DFT results

gaseous FeF(CO)2⁺, cation of: dicarbonylfluoroiron
functional: ωB97M-V//ωB97X-D3(BJ)
ground-state multiplicity: 5

Ge-doped tetragonal ZrO$_2$ (P42/nmc) with 6.25% of the cation sites substituted, lattice-matched to the polar phase's (111) plane under +1% biaxial strain, own minimum-energy orientation, cation disorder from a single Zr$_{30}$Ge$_2$O$_{64}$ SQS
functional: r2SCAN
remark: not checked against measurements
smallest pseudocubic lattice constant: 5.086 Å
pseudocubic lattice parameter b$_{pc}$, with a$_{pc}$ ≤ b$_{pc}$ ≤ c$_{pc}$: 5.108 Å
maximum pseudocubic lattice parameter: 5.253 Å

gaseous GaH3(PMe3), name: trihydrido(trimethylphosphine)gallium
functional: binary-encounter-Bethe (BEB) theory on Hartree-Fock orbitals with an ωB97M-V threshold
remark: not checked against measurements
σ$_{max}$ (total electron-impact ionization): 16.6 Å²
incident electron energy at maximum ionization cross section: 69 eV

otherwise H-covered Si(110), reaction Si2H6(g) → Si2H5* + H* (dissociative adsorption; Si2H5 goes to the Ge atom and H to the Si atom) at two bonded surface atoms (bare Si and bare Ge), 1.25 nm² cell
functional: r2SCAN+rVV10
Si–Ge distance for the bond formed in the reaction, in the product: 2.40 Å
H–Si distance for the bond formed in the reaction, in the product: 1.50 Å

Pd3Si (Pnma), r2SCAN structure, axes c < a < b
functional: HSE06
specific Sharvin conductance, (001) plane: 0.213 ×10¹⁵ S/m²
specific Sharvin conductance, (100) plane: 0.236 ×10¹⁵ S/m²
specific Sharvin conductance, (010) plane: 0.264 ×10¹⁵ S/m²
specific Sharvin conductance, (110) plane: 0.251 ×10¹⁵ S/m²
specific Sharvin conductance, (101) plane: 0.237 ×10¹⁵ S/m²
specific Sharvin conductance, (011) plane: 0.235 ×10¹⁵ S/m²

formation of the HfF$_2$Cl⁺/F⁻ ion pair in electron collisions with free HfF$_3$Cl molecules
functional: B2GP-PLYP-D3(BJ)//ωB97X-D3(BJ)
remark: not checked against measurements
thermodynamic threshold energy at 0 K: 11.51 eV

monoclinic P21/c Hf$_{0.5}$Zr$_{0.5}$O$_2$, lattice-matched to the polar phase's (101) plane under +2% biaxial strain, own minimum-energy orientation, cation disorder from a single Hf$_{16}$Zr$_{16}$O$_{64}$ SQS
functional: r2SCAN
remark: not checked against measurements
⟨ε^S⟩, static relative permittivity: 19.1
static permittivity normal to the film (at fixed strain, with its long axis at about 45° to the film's normal, its twofold axis in the film's plane and the normal within its obtuse angle): 21.1
orientationally averaged ε$_∞$: 4.84
lowest principal static dielectric constant at constant strain: 16.5
intermediate principal component of the static permittivity tensor (clamped): 19.1
largest principal static dielectric constant at fixed strain: 21.8

a-Ga-Zn-O (cation ratio Ga:Zn = 1:2), Ga atom (bonded to 4 O at 1.81 to 1.93 Å), pristine, quenched model 1
functional: LAK on r2SCAN geometries
remark: such values missed their lab check; a learned potential made the glass
C_Q(⁷¹Ga): 21.8 MHz